Formula	Symmetry	Method	Result
hexagonal YZn<sub>3</sub>Sb<sub>3</sub>	P6<sub>3</sub>/mmc, no. 194	r2SCAN+rVV10	minimum Zn–Sb interatomic distance 2.54 Å; minimum Y–Sb interatomic distance 3.13 Å
monoclinic Ba<sub>3</sub>Pt<sub>3</sub>Ga	C2/m, no. 12	r²SCAN	minimum Pt–Ga interatomic distance 2.49 Å; NN Pt–Pt separation 2.87 Å; minimum Ba–Pt interatomic distance 3.15 Å
rhombohedral Na<sub>3</sub>Tl<sub>3</sub>CdCl<sub>8</sub>	R-3m, no. 166	r2SCAN+rVV10 shifted to the HSE06 gap	direct optical absorption onset E<sub>onset</sub> at 1 μm⁻¹ 4.68 eV; theoretical blueshift of the absorption onset from the bandgap 0.85 eV; direct optical absorption onset E<sub>onset</sub> at 10 μm⁻¹ 4.81 eV; direct-transition absorption coefficient α(589 nm) 0.00 per μm; η<sub>max</sub> of an ideal 0.5 μm thick solar cell (direct transitions only) 0.0 %
rhombohedral TiRhIr<sub>2</sub>Al<sub>4</sub>	R-3m, no. 166	r²SCAN	formation energy -0.91 eV/atom
monoclinic Na<sub>3</sub>Np<sub>2</sub>PuSe<sub>6</sub>	C2/m, no. 12	r2SCAN+rVV10 shifted to the HSE06 gap	principal refractive index at 589 nm (5° from a) 2.22; n<sub>b</sub>(589 nm) 2.39; refractive index (589 nm, nearly ⊥ ab plane) 2.41
Fr2MnVS4	C2/c	r2SCAN+rVV10	conduction-band effective mass 2.80 mₑ
trigonal HfZr<sub>2</sub>Mn<sub>9</sub>	P3m1, no. 156	r²SCAN	modulus of the Hf atomic spin moment with SO coupling 0.15 μ_B; modulus of the Zr atomic spin moment with SO coupling 0.26 μ_B
Ba2CuZnMn2F14	C2/c	r2SCAN+U shifted to the HSE06 gap	static refractive index n(0) 1.58; electronic part of the relative permittivity (ε<sub>el</sub>) 2.50; refractive index at 589 nm 1.60; birefringence Δn at long wavelengths 0.035; birefringence at 589 nm 0.034; V<sub>d</sub> 41
BaTiTeO6	P-31c	r²SCAN	energy above the ground-state hull 0.0 meV atom⁻¹; cohesive energy of the solid 5.35 eV/atom; mass per unit volume 4.98 g/cc; formation energy with SOC -2.445 eV/atom
orthorhombic V<sub>3</sub>MnRh<sub>4</sub>	Pmc2<sub>1</sub>, no. 26	r²SCAN	magnetic moment on the manganese atom 3.54 μ_B
cubic CsAt	Pm-3m, no. 221	HSE06	theoretical VBM–CBM gap 3.86 eV
triclinic C<sub>16</sub>H<sub>12</sub>FIO<sub>2</sub>S	P-1, no. 2	r2SCAN+rVV10	conduction-band effective mass 9.90 mₑ